Computed values

1. Rb2N2Cl [C2/m]: DFT-HSE06 theoretical least direct gap 1.80 eV
2. NaPbIF2 [Cmcm, #63]: DFT-HSE06 theoretical least direct gap 4.09 eV, theoretical band gap with spin-orbit coupling 3.23 eV, theoretical least direct gap with spin-orbit coupling 3.37 eV
3. C11H19NO8 [P21]: DFT-HSE06 theoretical least direct gap 4.74 eV, theoretical band gap with spin-orbit coupling 4.72 eV
4. Mn(H2SO4)2(HSO4)2 [P2_1/c, #14]: DFT-HSE06 theoretical least direct gap 6.75 eV
5. RbSH [P2_1/m, #11]: GW (G0W0@r2SCAN) theoretical least direct gap 5.83 eV, quasiparticle weight at valence top 0.79, quasiparticle weight at conduction bottom 0.85, theoretical band gap with spin-orbit coupling 5.81 eV, theoretical least direct gap with spin-orbit coupling 5.81 eV
6. TlAlOS [Pca21]: DFT-HSE06 theoretical least direct gap 2.12 eV, theoretical band gap with spin-orbit coupling 1.82 eV, theoretical least direct gap with spin-orbit coupling 1.94 eV
7. Li2CaPbBr6 [R3, #146]: DFT-HSE06 theoretical least direct gap 4.62 eV, theoretical band gap with spin-orbit coupling 3.84 eV, theoretical least direct gap with spin-orbit coupling 3.95 eV
8. C11H10Br2N4 [C2/c, #15]: DFT-HSE06 theoretical least direct gap 3.81 eV, theoretical band gap with spin-orbit coupling 3.81 eV
9. FeZrF6 [P-1]: DFT-HSE06 theoretical least direct gap 3.94 eV
10. Hf2Pt2AlSb [I-42d]: DFT-HSE06 theoretical least direct gap 1.35 eV, theoretical band gap with spin-orbit coupling 1.24 eV, theoretical least direct gap with spin-orbit coupling 1.24 eV
11. C28H28N2O8 [P-1, #2]: DFT-HSE06 theoretical least direct gap 3.85 eV, theoretical band gap with spin-orbit coupling 3.78 eV
12. CaMg2WN4 [Pmn21]: GW (G0W0@r2SCAN) theoretical least direct gap 4.97 eV, quasiparticle weight at valence top 0.76, quasiparticle weight at conduction bottom 0.82, theoretical band gap with spin-orbit coupling 4.70 eV, theoretical least direct gap with spin-orbit coupling 4.94 eV